Computed values

ordered Zr<sub>0.5</sub>Hf<sub>0.5</sub>Mo<sub>2</sub>N<sub>3</sub> (P-3m1), uniaxial [0001] strain of -1% by PBEsol => DOS within ~0.4 eV of E<sub>F</sub> 0.346 states/eV per atom, strain energy 2.176 meV/atom, uniaxial normal stress (compression negative) -6.560 GPa